Simulation summary

1. VMnNa2Se4 in No. 10: DFT (r2SCAN) Mn 3d orbital occupancy per atom 5.3, occupied Mn 3d band center relative to the Fermi level -3.50 eV, V 3d orbital occupancy per atom 3.6, occupied V 3d band center relative to the Fermi level -1.59 eV, Se 4p orbital occupancy per atom 4.9, occupied Se 4p band center relative to the Fermi level -2.86 eV
2. calcium iodide in No. 164: r²SCAN+rVV10 I 5p orbital occupancy per atom 5.7, band center ε_5p − E_VBM of occupied I states -1.34 eV